Calculated properties

- CsRbHCl (R3m), +1.6% biaxial strain in the (0001) plane, other dimensions held: G0W0+BSE binding energy of the lowest Q = 0 exciton 1.272 eV, first bright exciton energy EX 4.450 eV, RI at 589 nm (incl. excitons) 1.704
- SrMo2O4 (#141): DFT (PBEsol) formation enthalpy -1.89 eV atom⁻¹
- CaPt3B (#99), at the lattice parameters of LaPt3B: r2SCAN meta-GGA mean nearest-neighbor separation 2.309 Å, mean Ca-site bond distance (CN = 16) 3.172 Å
- Sc2TeS (R3m): r2SCAN meta-GGA (remark: without LO-TO splitting) highest phonon wavenumber at q = 0 (without LO–TO splitting) 331 cm^-1
- H2HgF4 (C2/m), at 6 GPa: rVV10 (remark: doubtful: two programs disagree under rVV10; without LO-TO splitting) highest phonon wavenumber at q = 0 (without LO–TO splitting) 2228 cm^-1
- LaBiO4 (#15): DFT (PBEsol) bulk elastic modulus 119 GPa
- Sn3Si7 (#119), [110] axis strained uniaxially by -1.5%: r2SCAN meta-GGA (remark: without LO-TO splitting) highest phonon wavenumber at q = 0 (without LO–TO splitting) 470 cm^-1
- CuPt-ordered In2AsSb (#160): PET-OMAD-S (machine-learned potential) bulk elastic modulus 45 GPa
- Mg4Au3Ga (#123): HSE06 hybrid DFT near-Fermi-level density of states (DOS, window half-width ≈ 0.2 eV) 0.287 states/eV per atom
- AuAg4Sn (#12): DFT (PBEsol) (remark: without LO-TO splitting) highest phonon wavenumber at q = 0 (without LO–TO splitting) 154 cm^-1
- Cd2AlPO2 (#36): r2SCAN+D3(BJ) volume 16.7 Å³ per atom
- Mo4GeSn3 (#215): BLYP net magnetization 0.96 Bohr magnetons per atom
- Fr2Rb6Te3Se (#42): r2SCAN meta-GGA static dielectric constant κ 6.0
- TaAg2 (#63): SOGGA near-Fermi-level density of states (DOS, window half-width ≈ 0.4 eV) 0.645 states/eV per atom, isotropic shear modulus μ (Hill approximation) 52.09 GPa, Young's modulus (Voigt–Reuss–Hill average) 141.6 GPa, max. Γ phonon freq. (computed cell) 188.9 cm^-1, Poisson's ratio (Hill) 0.359, longitudinal sound speed in the polycrystalline material 4.239 km s⁻¹
- Zn2Sn2As3Sb (#5): r2SCAN meta-GGA (remark: doubtful: the gap is so narrow that the bands may be crossed or inverted) computed band-gap energy 0.12 eV
- BeSe (#136), [001] axis strained uniaxially by -2%: PBEsol0 computed Eg (direct) 5.000 eV, strain energy per atom 3.504 meV atom⁻¹, axial stress under uniaxial loading (tensile positive) -3.053 GPa [measured: unstrained BeSe (zincblende, F-43m): smallest direct gap 5.5 eV (direct gap at zone centre)]